Compound & Space group & System & Functional & Remark & Result \\
\hline
WPd5Cu4 & P4/mmm & (110) surface, 7.9 Å film & DFT-HSE06 & - & DOS near E$_F$ (about ±0.2 eV) 0.358 states/eV per atom \\
Sc$_4$SbS$_2$ & No. 63 & - & DFT-HSE06 & - & atomic volume 20 Å³ per atom \\
NbVO5 & P21/m & (010) surface, 9.2 Å film & DFT-HSE06 & - & electron affinity (EA) 4.6 eV \\
Ti-Mo-Mn compound TiMoMn$_4$ & No. 216 & Fe at the Mn position, 1 in every 16 substituted & DFT-PBEsol & - & DOS near E$_F$ (about ±0.4 eV) 1.427 states/eV per atom \\
SnGe4SiN8 & F-43m & - & HISS+SOC & - & calculated largest eigenvalue gap in the neighborhood of the Fermi level 3.824 eV; calculated electronic gap between occupied and empty levels 3.824 eV \\
strontium iridium germanide Sr$_2$IrGe & No. 160 & Ni at the Ir position, dopant: Ni, 14.3% & DFT-r2SCAN & - & DOS near E$_F$ (about ±0.4 eV) 0.764 states/eV per atom \\
Ba-Sr-Ca-Sn compound BaSr$_3$Ca$_4$Sn$_4$ & No. 6 & - & DFT-r2SCAN & - & effective mass of electrons 0.24 mₑ \\
Ti-Nb-Al compound Ti$_2$NbAl$_3$ & No. 164 & (11$\bar{2}$0) surface, 9.0-Å-thick slab & DFT-PBEsol & - & average distance from each atom to its closest neighbor 2.662 Å; geometric slab thickness excluding atomic radii 7.155 Å; smallest interatomic separation 2.606 Å \\
lanthanum niobium oxide LaNb$_2$O$_6$ & No. 12 & - & DFT-PBEsol & - & atomic volume 14 Å³ per atom \\
calcium yttrium silver sulfide CaYAgS$_3$ & No. 12 & As at the S position (next to 4 Ag and 2 Y), 1 in every 18 substituted & DFT-HSE06 & - & calculated largest eigenvalue gap in the neighborhood of the Fermi level 0.809 eV; calculated electronic gap between occupied and empty levels 0.000 eV \\
YFeIn5 & Pmmm & - & PBEsol+DMFT & - & largest long-lived d-shell local moment in the paramagnetic state 1.076 μ_B; largest instantaneous d-electron local moment 1.999 μ_B \\
AlGa$_4$P$_4$Sb & No. 8 & - & DFT-PBEsol & - & atomic volume 22 Å³ per atom \\
Ta7BiGa4C4 & P-6m2 & middle pair & DFT-r2SCAN & doubtful & binding energy E$_b$ of the defect pair (negative for attraction) -0.682 eV \\
iron cobalt boride FeCoB$_2$ & No. 14 & - & DFT-PBEsol & - & ΔH$_f$ -0.5 eV/atom \\
Sr2Bi3 & Immm & - & DFT-PBEsol & - & ΔH$_f$ -0.7 eV/atom \\
Ir-Rh-Al compound IrRhAl$_4$ & No. 12 & (010) surface, 7.1-Å-thick slab & vdW-DF3-opt2 & - & DOS near E$_F$ (about ±0.2 eV) 0.391 states/eV per atom \\